{"formula": "β-Si3N4", "sg": "P63/m", "case": "Tc on Si's site, net spin 1 μB at charge +2 and 2 μB at charge +1", "xc": "HSE06", "remark": "such values missed their lab check", "emission width at 0 K (electron capture at charge +2) [eV]": 0.52}
{"formula": "RhAl", "sg": "Pm-3m", "case": "Na on Al's site, rich limits set by the pure elements or spontaneous vacancies, ignoring other compounds", "xc": "PBEsol on r2SCAN geometries", "remark": "not checked against measurements", "solution energy (Rh-rich, Na from bulk Na) [eV]": 0.27, "solution energy (Al-rich, Na from bulk Na) [eV]": 2.20}
{"formula": "ZnO (P63mc) with P on 1.39% of the Zn sites (5.9×10²⁰ cm⁻³)", "case": "periodic array of neutral dopants, at the undoped r2SCAN lattice, site symmetry 3m, no spin-orbit coupling", "xc": "TASK on r2SCAN geometries", "remark": "the same calculation in HSE06 missed its lab check", "theoretical change in the band gap (undoped host with as many electrons in jellium) [eV]": -0.094, "rise of the absorption edge (undoped host with as many electrons in jellium) [eV]": 1.509, "optical effective mass (undoped host with as many electrons in jellium) [m_e]": 0.503, "unscreened plasma energy (undoped host with as many electrons in jellium) [eV]": 2.20}
{"formula": "Si–N bond-breaking reaction between HF and Si(NHSiH3)2(NH2)-NHSiH3 (silicon nitride in the cluster approximation) under aqueous conditions", "case": "associative attack at 1 molar etchant, with 3 more water molecules included explicitly", "xc": "ωB97M-V/C-PCM//B3LYP-D4", "remark": "this method missed its lab check", "Gibbs energy of the fourth intermediate relative to the separated reactants (adduct, 25 °C) [kJ/mol]": -5.7, "Gibbs energy of the fourth transition state relative to the separated reactants (Si-N breaks, 25 °C) [kJ/mol]": -3.2}
{"formula": "amorphous In-Ga-Zn oxide (In:Ga:Zn = 3:2:1)", "case": "In atom (bonded to 6 O; to 5 O without the defect; 2.35 Å from the defect) at an O vacancy (charge +2; the missing O was bonded to 1 In and 2 Ga; nearest metals Ga at 1.7 Å, In at 2.3 Å, Ga at 2.9 Å, Ga at 3.0 Å and In at 3.5 Å)", "xc": "LAK on r2SCAN geometries", "remark": "such values missed their lab check, which had only other elements; a learned potential made the glass", "quadrupole coupling C_Q of ¹¹⁵In [MHz]": -140}
{"formula": "gas-phase dissociative ionization e⁻ + Hf(iPr)(NMe2)3 → Hf(NMe2)3⁺ + iPr + 2 e⁻", "xc": "B2GP-PLYP-D3(BJ)//ωB97X-D3(BJ)", "remark": "not checked against measurements", "thermochemical threshold energy at 0 K [eV]": 8.25}
{"formula": "one F atom on a free-standing graphene sheet with the six carbons of one ring removed", "xc": "r2SCAN+rVV10", "remark": "r2SCAN+rVV10 missed the one such barrier measured; the atom falls into the opening, which then holds it; leaving the opening costs more", "barrier to pass through the sheet from where it lands [eV]": 0.00}
{"formula": "C54-TiSi2(111) surface step SiH3CH3(a) → SiH2CH3(a) + H(a) (Si-terminated, 4.4 CH3CH(CH3)O/nm² preadsorbed)", "case": "periodic surface cell of 1.36 square nanometres", "xc": "harmonic transition-state theory on r2SCAN+rVV10//rev-vdW-DF2", "remark": "the same calculation in rev-vdW-DF2 missed its lab check on clean surfaces' barriers; the surface itself rearranges; the layer rearranges into a lower form than its reference; an adsorbed state may be short-lived; the layer has a lower arrangement that the search missed; the saddle has no imaginary mode on a rigid slab; counts from the reactant's rearranged layer; the top may be too high, as its layer is in a higher form than the reactant's; the search may have missed a lower arrangement of the layer; may be too fast, as any rise to the separated fragments isn't counted; a reactant or product has no intact minimum", "log10 of the forward rate constant in s⁻¹ (200 °C)": -2.7, "log10 of the forward rate constant in s⁻¹ (300 °C)": -0.6, "log10 of the forward rate constant in s⁻¹ (400 °C)": 0.9}